Simulation summary

Q: What does r2SCAN ΔSCF give for the nearest metal to an H on metal at an O vacancy holding one H (charge +1) in amorphous In-Ga-Zn-O (In:Ga:Zn = 2:1:1) (remark: not checked against measurements; a learned potential made the glass)?
A: The Ga 2p ΔBE spread (1σ over the 8 selected sites that are Ga) is 0.24 eV.